First-principles data

[r2SCAN+rVV10] standard-density a-SiO2 network prepared by the bond-switch technique, one CH4 molecule (remark: not checked against measurements; the glass is a bond-switching model): median Ea for permeation (highest transition state on the easiest route through the glass vs. the free gas, n = 5 cells) = 1.32 eV, ZPVE-corrected permeation energy barrier (top of the easiest percolation path through the glass, free gas taken as zero, median over 5 cells) = 1.47 eV, median migration energy Em of 5 model cells (deepest site to the peak of the lowest-barrier path across the glass) = 1.59 eV, ZPE-corrected diffusion barrier (highest point on the lowest-barrier path through the glass, relative to the most stable site, median of 5 cells) = 1.70 eV